Calculations on CrZr15O7N17 in P1 with r2SCAN meta-GGA yield a volume per atom of 12.9 A^3/atom. With HSE06 hybrid DFT, we obtain for BaCs2F4 in I4/mmm a calculated smallest direct band-gap energy Eg,dir of 7.02 eV. With r2SCAN+rVV10, we obtain for GaInS3 in R3m an energy of exfoliation of 21.8 meV Å⁻². With r2SCAN meta-GGA, we obtain for Zn4Ni2Th3Ba3Si6 in C2/m a bulk modulus B0 of 74 GPa. Calculations on Cd3HgTeS3 in Cm with HSE06 hybrid DFT yield a calculated VBM–CBM gap of 1.39 eV. With r2SCAN meta-GGA, we obtain for tetragonal CsN3(101) surface a surface energy of 0.21 J/m^2. With HSE06 hybrid DFT, we obtain for MoWMgCuO8 in P-1 a calculated smallest direct band-gap energy Eg,dir of 3.28 eV. Calculations on TiSnVO6 in P42nm with r2SCAN+U yield a volume per atom of 10.8 A^3/atom. Calculations on the (210) surface of MgPtTe in F-43m with r2SCAN meta-GGA yield a surface energy of 0.72 J/m^2. Calculations on VKO2 in C2/m with r2SCAN+U yield a formation enthalpy of -2.22 eV per atom. Calculations on Ir8Fe(100) surface in I4/mmm with r2SCAN meta-GGA yield a work function φ of 4.93 eV. Calculations on La12Sn3TcO24 in R-3 with r2SCAN meta-GGA yield a density ρ of 6.00 g cm⁻³, a decomposition energy ΔEd (compound minus competing phases) of 150 meV per atom and a cohesive energy (E_coh) of 6.37 eV per atom.